wurtzite AlN [P63mc], Ir on Al's site, net spin 1 μB at charge +1 and 2 μB at charge 0 by r2SCAN meta-GGA (remark: this method missed its lab check) → ε(+/0) − Ev 1.84 eV, Ec − ε(+/0) 3.06 eV
Si2CN4 [Aea2], point defect W_Si by G0W0 from r²SCAN + r²SCAN relaxation energies (remark: spin-orbit coupling matters here, and is left out; less sure for a partly filled d or f shell; the carriers may be the host's own; a charge may not be stable; the host's gap may be too narrow; not converged with the cell's size; not checked against measurements) → ε(−/2−) − Ev 5.04 eV
In substitutional at the S site of freestanding single-layer 1T-HfS2 by dielectric-dependent range-separated hybrid r²SCAN (remark: such values missed their lab check) → ε(2+/+) − Ev 1.70 eV, Ec − ε(2+/+) 1.36 eV, (+2/+1) transition level referenced to vacuum -5.80 eV
α-Al2O3, point defect Hg_Al, total spin moment of 1 μB in the -2 charge state and 0 μB in the -3 charge state by r2SCAN meta-GGA (remark: this method missed its lab check) → ε(2−/3−) − Ev 6.57 eV, Ec − ε(2−/3−) 0.58 eV
ordered Hf0.5Zr0.5O2 [Pc], v_O-Y_Zr, O site, CN = 1 Hf + 2 Zr, ⟨d⟩ = 2.11 Å, M = 0 μB (q = +1) and 1 μB (q = 0) by DD-r²SCAN → ε(+/0) − Ev 4.21 eV, Ec − ε(+/0) 2.12 eV
Ni adatom on freestanding monolayer buckled arsenene by HSE06 hybrid DFT (remark: depends on the cell's size; such values missed their lab check) → ε(+/0) − Ev 0.61 eV, Ec − ε(+/0) 1.66 eV, (+1/0) transition level referenced to vacuum -5.25 eV
quartz (SiO2) [P3221], Na_i-Ga_Si, lowest-energy structure taken separately for each charge by r2SCAN meta-GGA (remark: one charge would lose its carrier to a band; not checked against measurements) → ε(+/0) − Ev -0.08 eV, pressure coefficient of the energy separation from the VBM up to the (+1/0) level 25 meV/GPa, ∂(E_CBM − ε(+1/0))/∂P 68 meV/GPa
rutile MgF2 [P42/mnm], point defect Bi_Mg by r²SCAN with HSE06 band edges (remark: spin-orbit coupling matters here, and is left out; a charge may not be stable; an unsure finite-size correction; the host's gap may be too narrow) → ε(2−/3−) − Ev 9.18 eV, Ec − ε(2−/3−) 0.29 eV
rhombohedral LaAlO3 [R-3c], point defect Ru_La by DD-RSH-CAM (remark: less sure for a partly filled d or f shell; r2SCAN misplaces the host's 4f levels; a charge may not be stable; the host's gap may be too wide) → ε(2−/3−) − Ev 6.39 eV, Ec − ε(2−/3−) 0.02 eV
rhombohedral YOF [R-3m], point defect Cr_i by DD-RSH-CAM (remark: a lower state may be missing; less sure for a partly filled d or f shell; the carriers may be the host's own; a charge may not be stable; the host's gap may be too wide; this method missed its lab check) → ε(4+/3+) − Ev 1.12 eV, Ec − ε(4+/3+) 7.40 eV, ε(−/2−) − Ev 7.62 eV, Ec − ε(−/2−) 0.90 eV
zinc-blende GaAs [F-43m], As on Ga's site next to Cu on Ga's site, in its lowest form at each charge by DD-r²SCAN → ε(+/0) − Ev 0.11 eV, pressure coefficient of the energy separation from the VBM up to the (+1/0) level -5 meV/GPa, ∂(E_CBM − ε(+1/0))/∂P 119 meV/GPa
HfSiO4 [I41/amd], B on Si's site next to Ti on Hf's site, in its lowest form at each charge by HSE06 hybrid DFT (remark: the pair may not be bound; not checked against measurements) → ε(2−/3−) − Ev 6.47 eV, pressure coefficient of the energy separation from the VBM up to the (-2/-3) level 48 meV/GPa, ∂(E_CBM − ε(-2/-3))/∂P -23 meV/GPa